Calculated properties

formula	system	theory	length of the new H-Ti bond in the product [Å]	length of the new Si-O bond in the product [Å]
bare anatase TiO2(101)	reaction SiH3* → SiH2* + H* (further dissociation; following SiH3(NiPr2) → SiH3* + NiPr2*; the grafted Si is bonded to one O of the surface), 1.16 nm² cell	r2SCAN+rVV10	1.72	1.69